Task: estimate the MACE-MPA-0+D3(BJ) (machine-learned potential) result for Ga3Se2Te (Cm, monoclinic).
Answer: GH 19.74 GPa and VRH Young's modulus 49.63 GPa